Computed values

Crystal & Symmetry & Case & Functional & Density of states within about 0.2 eV of the Fermi level [states/eV per atom] & Energy relative to the unstrained cell [meV/atom] & Mean in-plane stress, positive in tension [GPa] \\
\hline
GeSi$_7$ & R$\bar{3}$m, No. 166 & (0001) plane strained biaxially by +2.4% & r2SCAN & 0.426 & 12.66 & 3.748 \\